First-principles data

NiAg3 (Pm-3m) / DFT (LDA) (remark: doubtful) / N(E) within ~0.2 eV of E_F 0.611 states/eV per atom
SrHg2Si2 (Imm2, #44) / DFT-PBE / N(E) within ~0.2 eV of E_F 0.307 states/eV per atom
ScBiFe2O6 (R3, #146), NSP calculation / r2SCAN+rVV10 / N(E) within ~0.2 eV of E_F 0.767 states/eV per atom
Heusler MnCo2Si / WC / N(E) within ~0.2 eV of E_F 0.309 states/eV per atom / average v_F 5.057 10⁵ m/s / spin polarization near the Fermi level 99.07 % / maximum local spin moment 2.878 Bohr magnetons; vs experimental value: ordered moment = 3.57 μB (Heusler, for Mn)
β-Sn (I4_1/amd, #141), uniaxial strain ε = -1.6% along [110] / MS2 / N(E) within ~0.2 eV of E_F 0.489 states/eV per atom / average v_F 12.57 10⁵ m/s
Si3C2Ge (Imm2, #44), -3% biaxial strain in (001), no Poisson relaxation / DFT (LDA) / N(E) within ~0.2 eV of E_F 0.124 states/eV per atom
SnSi3CGe3 (Pmm2, #25), (001) plane strained biaxially by -3.6% / DFT-PBEsol / N(E) within ~0.2 eV of E_F 0.234 states/eV per atom / energy difference ΔE with respect to the unstrained lattice 23.40 meV per atom / mean in-plane stress (negative in compression) -5.601 GPa
In4AlN4As (Imm2) / rev-vdW-DF2 / N(E) within ~0.2 eV of E_F 0.152 states/eV per atom
HfTiN2 (P4/mmm, #123), at a pressure of 5 GPa / r2SCAN+rVV10 / N(E) within ~0.2 eV of E_F 0.377 states/eV per atom / average v_F 7.940 10⁵ m/s
Cd2SSe (P4/mmm) / DFT-PBE (remark: doubtful) / N(E) within ~0.2 eV of E_F 0.098 states/eV per atom
ZrCu (P-6m2, #187) / LDA (VWN) / N(E) within ~0.2 eV of E_F 0.942 states/eV per atom / average v_F 3.518 10⁵ m/s
rutile NbO2 / DFT-r2SCAN / N(E) within ~0.2 eV of E_F 0.486 states/eV per atom